Calculated properties

PET-MAD-S 1.6 (machine-learned potential) predicts that KPbBr3 in Cmcm has a formation enthalpy of -1.58 eV per atom.
GGA-PBEsol gives Sr2TeH2 in I4/mmm a formation enthalpy of -1.06 eV per atom.
HSE predicts that Ag2SiSeTe2 in Cmc2_1 has a formation enthalpy of -0.21 eV per atom.
r2SCAN+SOC predicts that W5Mo in P4/mmm has a formation enthalpy of 0.01 eV per atom.
TM predicts that K2HOCl in P2_1/m (remark: doubtful: it includes the strain energy of another functional's geometry) has a formation enthalpy of -1.63 eV per atom.
r²SCAN predicts that Au5Zn4Al in P4/mmm has a formation enthalpy of -0.24 eV per atom.
GGA-PBEsol gives Sc3PdGe3 in C2/m a formation enthalpy of -0.93 eV per atom.
PET-OMat-S (machine-learned potential) predicts that Fe2PtNi in I-4m2 has a formation enthalpy of -0.13 eV per atom.
GGA-PBEsol gives Ga4Se3Te3 in Cm a formation enthalpy of -0.40 eV per atom.
LDA gives HfTaTeSSe2 in C2/m (remark: doubtful: it includes the strain energy of another functional's geometry) a formation enthalpy of -1.00 eV per atom.
GGA-PBEsol gives KBiS2 in P-3m1 a formation enthalpy of -0.81 eV per atom.
r²SCAN gives Ta3NbC5 in Cm a formation enthalpy of -0.25 eV per atom.